Simulation summary

NaCmBr4 [P-1, No. 2] / hybrid DFT (HSE06) / theoretical band gap: 4.8 eV
Zn2GeAs3 [Cc, No. 9] / hybrid DFT (HSE06) / theoretical band gap: 0.0 eV
RuSbTe [Pmn21, No. 31] / DFT (r2SCAN) / theoretical band gap: 0.0 eV [observed: RuSbTe (P21/c): band gap = 0.5 eV]
RbBa4P3O [I4/mcm] / hybrid DFT (HSE06) / theoretical band gap: 1.8 eV